| formula | space group | method | result |
|---|---|---|---|
| SnCuBiSe3 | P2_1/m, No. 11 | r2SCAN+rVV10 | energy above the hull (EAH) 68 meV/atom; E_coh per atom 3.36 eV per atom; volumetric mass density 6.90 g/cm³; ΔH_f (incl. SOC) -0.275 eV per atom |
| Zn5MgBa6 | Cmmm, No. 65 | r²SCAN | abs. cross section per particle volume (small sphere in water, 400–700 nm) 35 μm²/μm³; abs. cross section per particle volume (small sphere in water, 700–1350 nm) 8.9 μm²/μm³ |
| In2GeIBrCl2 | I4mm | r2SCAN+rVV10 | m_e* 0.31 m_e |
| V4Cr2S9 | C2/c, No. 15 | r²SCAN | net magnetization 0.63 T; spin polarization P at the Fermi energy 100 % |